Calculated properties

HISS gives the Ta-Ru-Al compound TaRu5Al4 (P4/mmm) a density of electronic states g(E) within roughly 0.4 eV on either side of the Fermi level of 0.360 states/eV per atom. TPSS predicts that Al(Mn) in manganese cobalt germanide (MnCo2Ge) (Fm-3m) (25% Al-doped) has a density of electronic states g(E) within roughly 0.4 eV on either side of the Fermi level of 0.321 states/eV per atom, a spin polarization ratio near the Fermi energy of 75.42 %, a total spin magnetic moment of the cell of 16.02 Bohr magnetons and a largest local magnetic moment (spin contribution) of 3.048 Bohr magnetons. DFT-LDA predicts that neutral v(C) (next to 6 Ti) in titanium tungsten aluminum carbide (Ti3WAl2C2) (P3m1) (32 atoms per supercell) has a density of electronic states g(E) within roughly 0.4 eV on either side of the Fermi level of 0.503 states/eV per atom. HSE12s predicts that Pb(Al) in Sr-Pd-Zn-Al compound Sr2PdZnAl6 (R-3) (1/24 substitution) has a density of electronic states g(E) within roughly 0.4 eV on either side of the Fermi level of 0.264 states/eV per atom.